DD-RSH-CAM predicts that tantalum incorporated on the aluminum sublattice in monoclinic Al7BN8 [Cm] (ordered alloy, Wyckoff position 4b, coordinated by 4 N at an average distance of 1.90 Å) has a nearest-neighbour Ta–N distance, charge state -2 of 2.02 angstrom and an off-center distance of the Ta dopant, charge state -2 of 0.20 angstrom.